DFT results

Compound & Space group & Functional & Remark & Result \\
\hline
tetragonal Ni$_{3}$Pt$_{4}$Ga & I4/mmm & r2SCAN meta-GGA & - & largest atomic magnetic moment 0.97 μB; μ$_{0M}$ 0.37 T; absolute DOS spin polarization at E$_{F}$ 57 %; min(E$_{non}$-FM) − E$_{FM}$ 9 meV per magnetic atom \\
Sr3PbNiO6 & R-3c & r2SCAN meta-GGA & - & largest atomic magnetic moment 1.61 μB; μ$_{0M}$ 0.00 T; min(E$_{non}$-FM) − E$_{FM}$ -2 meV per magnetic atom \\
Mg6FeO8 & Fm-3m & r2SCAN+U & - & largest atomic magnetic moment 1.89 μB; μ$_{0M}$ 0.00 T; min(E$_{non}$-FM) − E$_{FM}$ -1.2 meV per magnetic atom \\
monoclinic MoAl$_{15}$Bi$_{8}$As$_{8}$ & C2 & r2SCAN+rVV10 & the magnetic order is undecided & largest atomic magnetic moment 2.07 μB; μ$_{0M}$ 0.04 T; min(E$_{non}$-FM) − E$_{FM}$ 0.0 meV per magnetic atom \\
cubic FePd$_{6}$Bi & Fm$\bar{3}$m & r2SCAN meta-GGA & - & largest atomic magnetic moment 3.61 μB; μ$_{0M}$ 0.00 T; absolute DOS spin polarization at E$_{F}$ 0.00 %; min(E$_{non}$-FM) − E$_{FM}$ -72 meV per magnetic atom \\
orthorhombic MgV$_{3}$O$_{7}$ & Pnma & r2SCAN+U & the magnetic order is undecided & largest atomic magnetic moment 0.72 μB; μ$_{0M}$ 0.00 T; min(E$_{non}$-FM) − E$_{FM}$ 0.0 meV per magnetic atom \\
monoclinic Ca$_{7}$Mg$_{24}$CrO$_{32}$ & C2/m & r2SCAN0 & the magnetic order is undecided & largest atomic magnetic moment 3.21 μB; μ$_{0M}$ 0.07 T \\
orthorhombic Mn$_{5}$FeCo$_{6}$ & Cmmm & r2SCAN meta-GGA & - & largest atomic magnetic moment 3.07 μB; μ$_{0M}$ 2.14 T; absolute DOS spin polarization at E$_{F}$ 84 %; min(E$_{non}$-FM) − E$_{FM}$ 26 meV per magnetic atom \\